Calculated properties

| Crystal | Symmetry | Functional | Bulk modulus [GPa] |
|---|---|---|---|
| Sr₂PdNi₃As₄ | #115 | MACE-MPA-0 (machine-learned potential) | 81 |
| In₃Au₂SbP₄ | #8 | MACE-MPA-0 (machine-learned potential) | 63 |
| SnSO | #74 | DFT-LDA | 61 |
| U2PN2 | I4/mmm | SevenNet-l3i5 (machine-learned potential) | 101 |
| LaIr₂GaGe | #129 | PET-OMat-S (machine-learned potential) | 140 |
| MoSi₃C₄ | #25 | PET-MAD-S 1.6 (machine-learned potential) | 210 |
| Nb₃VAu₂ | #38 | PET-OMat-S (machine-learned potential) | 167 |
| YZn₂Al₂ | #139 | PET-MAD-S 1.6 (machine-learned potential) | 84 |
| nickel metasilicate | #15 | DFT (PBEsol) | 117 |
| Ca2MgAsSb | Cmc21 | PET-OMat-S (machine-learned potential) | 40 |
| CoPt₄ | #87 | MEAM (force field) | 264 |
| Sc₂S₂Se | #71 | DFT (PBEsol) | 59 |